compound & space group & system & method & remark & result \\
\hline
SnBr4 adsorbed on α-cristobalite SiO2(101) with 4.9 single silanols per nm² & - & coverage 0.61 per nm², intact & ωB97M-V//r²SCAN+rVV10 & the same calculation in r2SCAN+rVV10 missed its lab check & energy of adsorption, negative when adsorption is favorable -0.61 eV \\
amorphous InGaZnO4 of low density (5.24 g/cm³) & - & O atom (bonded to 2 In and 2 Zn; 3.04 Å from the defect) at an O vacancy holding two H (charge 0; as two H on metals; the missing O was bonded to 2 Ga and 1 Zn; nearest metals Ga at 1.7 Å, Ga at 1.9 Å, Zn at 3.4 Å, In at 3.9 Å and Ga at 4.1 Å) & r²SCAN & not checked against measurements; a learned potential made the glass; with the core hole its sign may differ & initial-state O 1s core-level shift (CLS) from the mean O binding energy in the defect-free film 0.27 eV; change in the atom's initial-state O 1s binding energy on introducing the defect -0.23 eV \\
gas-phase reaction MnCl → Mn + Cl & - & - & PBE0-D3(BJ) & - & reactant Mn-Cl distance to the leaving group 2.233 Å; overall Wiberg-Mayer bond order between the leaving ligand and the rest of the complex 0.53; relaxed force constant of the bond that breaks 183 N/m; net charge on the dissociating ligand in the undissociated reactant from Bader analysis -0.71 e; unrelaxed electronic dissociation energy 370 kJ/mol \\
isolated Ti atom on suspended defect-free single-layer h-BN, strained 4% biaxially in tension & - & where it lands, in a periodic sheet of 72 atoms & r²SCAN+rVV10 & - & E_HOMO vs. vacuum level on the side with the atom -3.35 eV; lowest unoccupied molecular orbital (LUMO) energy with respect to the vacuum on the atom's side of the sheet -1.98 eV \\
gas-phase reaction Al(nPr)3 → AlH(nPr)2 + propene & - & - & transition-state theory on CCSD(T)//PBE0-D3(BJ) & not checked against measurements & log10 of the high-pressure-limit unimolecular rate constant k∞ in s⁻¹ at 200 °C -0.1; log10 of the high-pressure-limit unimolecular rate constant k∞ in s⁻¹ at 300 °C 2.3; log10 of the high-pressure-limit unimolecular rate constant k∞ in s⁻¹ at 400 °C 4.0 \\
free pair of neutral helium and gold atoms & - & lowest electronic state found, relative to the separate atoms & scalar-relativistic LDA & not checked against measurements & interaction potential at an internuclear distance of 0.35 Å 716.3 eV; interaction potential at an internuclear distance of 0.4 Å 504.8 eV; interaction potential at an internuclear distance of 0.45 Å 362.2 eV; interaction potential at an internuclear distance of 0.5 Å 264.1 eV; interaction potential at an internuclear distance of 0.6 Å 146.6 eV; interaction potential at an internuclear distance of 0.7 Å 85.13 eV \\
MoZn7 intermetallic & Fm-3m, No. 225 & r2SCAN structure & LAK & - & Fermi velocity averaged over the Fermi surface 7.21 ×10⁵ m/s \\
bare Ru(0001) surface & - & ordered monolayer of the alcohol C12H26O (R-OH → RO* + ½ H2, R = dodecyl), 5.29 molecules per nm², 1 per cell & rev-vdW-DF2 & this kind of calculation missed its lab check & SAM thickness (uncoated surface's top atom to molecules' top atom, H atoms excluded) 16.7 Å \\
surface reaction CF2_ads → CF_ads + F_ads on single-crystal Ir(211) & - & - & harmonic transition-state theory on RPBE//rev-vdW-DF2 & - & log10 of the forward rate constant in s⁻¹ at 200 °C 4.8; log10 of the forward rate constant in s⁻¹ at 300 °C 6.1; log10 of the forward rate constant in s⁻¹ at 400 °C 7.1; log10 of the reverse rate constant in s⁻¹ at 300 °C, per site at unit coverages 1.6 \\
SiHMe3 adsorbed on fluorinated monoclinic ZrO2(-111), with 18.0 F per nm² & - & coverage 0.75 per nm², intact & rev-vdW-DF2//r²SCAN+rVV10 & not checked against measurements; the surface is metastable, as it has a lower form; a bond of the surface opens & energy of adsorption, negative when adsorption is favorable -0.69 eV \\
Σ15 (5-12)[11-2] symmetric tilt grain boundary in diamond-cubic Si & - & - & r²SCAN & from thin grains and few k-points, so it can be tenths of an eV off; may depend on the cell's size & energy of the highest occupied state relative to the bulk valence-band top -0.09 eV; E_LUL − E_CBM,bulk 0.17 eV \\
Ru-site Cl at the commensurate RuAl(110)/3C-SiC(111) heterointerface, Si-terminated on the SiC side & - & one solute atom per 1.64 nm², matched at 13:20 surface cells, rotated by 16.1°, SiC strained by 0.8% and -1.3% & GGA-PBEsol & not checked against measurements; an idealized interface, with no sites tried inside the SiC & impurity segregation energy at the most favourable site with respect to a substitutional lattice site in bulk RuAl (negative = exothermic) -1.67 eV \\
rubidium hexabromoantimonate(IV) & Fm-3m, No. 225 & r2SCAN structure & HSE06 & without dispersion, so weakly bound layers or chains may lie too far apart & Fermi velocity averaged over the Fermi surface 3.05 ×10⁵ m/s \\
amorphous In-Ga-Zn-O (In:Ga:Zn = 1:3:2) & - & Ga atom (bonded to 4 O; 3.59 Å from the defect) at interstitial H (charge -1; as H on metal; nearest metals Ga at 1.6 Å, Zn at 1.8 Å, Ga at 3.0 Å, Ga at 3.3 Å and Zn at 3.4 Å) & r²SCAN & such values missed their lab check; a learned potential made the glass; usually not the lowest form at this charge & nuclear quadrupole coupling constant C_Q of ⁷¹Ga -19.6 MHz; EFG tensor asymmetry 0.87 \\
wolfram & Im-3m, No. 229 & Mn replacing W at the peak of the γ-surface path for a 1/2[1-11] displacement on (110) & r²SCAN & - & Bader charge on Mn at the site closest to the fault plane 0.33 e; nearest-neighbor distance of Mn on the site nearest the fault plane 2.719 Å; manganese Bader net charge away from the fault (bulk-like site) 0.37 e; shortest interatomic distance to Mn at a site far from the fault 2.741 Å; defect relaxation volume away from the fault, in the bulk-like region -2.2 Å^3 \\
the gas-phase reaction Si(vinyl)(OMe)3 → SiH(OMe)3 + C2H2 & - & - & transition-state theory on PBE0-D3(BJ) & not checked against measurements & log10 of the high-pressure-limit unimolecular rate constant k∞ in s⁻¹ at 200 °C -28.8; log10 of the high-pressure-limit unimolecular rate constant k∞ in s⁻¹ at 300 °C -21.4; log10 of the high-pressure-limit unimolecular rate constant k∞ in s⁻¹ at 400 °C -16.2 \\
Si–O bond scission in SiF3-OSi(OSiH3)3, a molecular model of SiO2, via acidic hydrolysis with H3O⁺ in water & - & 3 further explicit waters, etchant at 1 mol/L, associative path & r²SCAN-D4/SMD//B3LYP-D4 & this method missed its lab check; probably too high, as the hydronium must stay beside the bond & TS4 Gibbs energy ΔG referenced to the separate reactants at 25 °C (Si–O bond rupture) 63.7 kJ/mol; relative free energy of the product complex (PC) at 25 °C, with the sum of the isolated reactants set to zero 46.3 kJ/mol \\
gas-phase electron-impact dissociative ionization Rh(CO)(N2) + e⁻ → CO⁺ + Rh(N2) + 2e⁻ & - & - & PBE0-D3(BJ)//ωB97X-D3(BJ) & not checked against measurements & 0 K thermochemical limit for the reaction 16.16 eV \\
an N vacancy near the interface of Si3N4 on the polar faces of GaN & - & 6.0 Å into the GaN from interface 2, the N face, (000-1), of GaN against Si3N4, at a site bonded to 4 Ga & TASK & one site in one model; one charge is only metastable; the same calculation in HSE06 missed its lab check & (+3/+2) charge transition level above the VBM of GaN -0.07 eV; (+3/+1) charge transition level above the VBM of GaN -0.14 eV; (+2/+1) charge transition level above the VBM of GaN -0.20 eV \\
hydroxylated monoclinic HfO2(-111) with terminal and bridging OH densities of 2.3 and 2.3 nm⁻² respectively & - & band of the O-H stretch of OH bonded to Hf (one mode per cell) at the reacting site before the step O-H* + ZnEt2 → O-ZnEt* + C2H6, 1.3 nm² cell & rev-vdW-DF2 & - & average bond length for the stretching mode 0.972 Å \\
amorphous Si2N2O with 1.7 NH2, 3.4 OH and 3.4 NH per nm² & - & reaction O-H* + PH3 → O-PH2* + H2, 1.18 nm² cell & r²SCAN+rVV10 & its edge-sharing tetrahedra may be unusually reactive; one patch of a glass that a learned potential made; the slab has a lower form & length of the new P-O bond in the product 1.64 Å \\
interstitial hydrogen near the interfaces of a HfO2/SiO2 bilayer dielectric on Si(001) & - & 6.5 Å into the Si from interface 1, the upper (001) face of Si against SiO2, bonded to 2 Si at charge +1, bonded to 1 Si at charge -1, Fermi level at the VBM of Si, against H2 molecules & HSE06 & one site in one model; not checked against measurements & formation energy, charge state 0 1.73 eV; formation energy, charge state -1 2.41 eV \\
copper & Fm-3m, No. 225 & in compression along [111], other stresses relaxed & r²SCAN & - & length of the most stretched Cu–Cu bond at 10% compressive strain 2.632 Å; length of the most stretched Cu–Cu bond at 12% compressive strain 2.666 Å \\
amorphous HfF4 & - & reaction HfI3* + F* + SiI4(g) → HfI4* + SiFI3(g) at a top Hf atom (originally bonded to 6 F), 1.39 nm² cell & RPBE//r²SCAN+rVV10 & not checked against measurements; a state may be metastable; one site of one small amorphous model & ligand-uptake reaction energy 0.50 eV \\